beta-iron disilicide, Rh<sub>Fe</sub> (site 2 of 2), site fraction 1/8 by r2SCAN+rVV10 => total spin magnetic moment of the cell 1 μ_B, highest spin moment of any atom 0.540 μ_B
W<sub>2</sub>ZnLa<sub>2</sub>Ba<sub>2</sub>O<sub>12</sub> (space group R-3, no. 148), neutral W<sub>i</sub>, supercell of 38 atoms by r2SCAN+D3(BJ) => total spin magnetic moment of the cell 2 μ_B, highest spin moment of any atom 1.129 μ_B
Cu<sub>3</sub>MnTe<sub>4</sub> (space group P-43m, no. 215), neutral Cu<sub>Mn</sub>, supercell of 32 atoms by r²SCAN (remark: doubtful) => total spin magnetic moment of the cell 8.773 μ_B
Fe<sub>13</sub>Ge<sub>3</sub> (space group Pm-3m, no. 221), Au<sub>Fe</sub> (site 2 of 4), site fraction 1/26 by r²SCAN (remark: doubtful) => total spin magnetic moment of the cell 64.63 μ_B
ZrS3 (space group P21/m), Cu substituting for S (site 1 of 3), 1 in 24 by LDA (remark: doubtful) => total spin magnetic moment of the cell 0.021 μ_B, highest spin moment of any atom 0.003 μ_B
2H-tungsten telluride, Ge<sub>W</sub>, site fraction 1/8 by r²SCAN (remark: doubtful: the moment doesn't fit the electron count, so bands are partly filled on this k-mesh) => total spin magnetic moment of the cell 1.548 μ_B, highest spin moment of any atom 0.303 μ_B
15R-SiC (space group R3m), Au substituting for Si (site 2 of 5), 1 in 20 by PBEsol (remark: doubtful: the moment doesn't fit the electron count, so bands are partly filled on this k-mesh) => total spin magnetic moment of the cell 0.875 μ_B, highest spin moment of any atom 0.133 μ_B
BeBaPH (space group P3m1, no. 156), Cu<sub>Be</sub>, site fraction 1/9 by PBEsol (remark: doubtful) => total spin magnetic moment of the cell 0.400 μ_B, highest spin moment of any atom 0.069 μ_B